With r2SCAN with HSE06 band edges, we obtain for $\mathrm{V_{Sr}}$ in SrMgNiH$_{4}$ (space group P2$_{1}$3) (in equilibrium with the competing phases the host would decompose into) a defect formation energy at mid-gap of 2.67 eV.